Simulation summary

We ran PBEsol on Hf2Zr3SiCN3 (Imm2, no. 44) (remark: doubtful: the cell and its end members may not have kept one structure) and found that its mixing enthalpy with respect to Immm Hf2Zr3C2N3 and Immm Hf2Zr3Si2N3 is 44.60 meV per atom.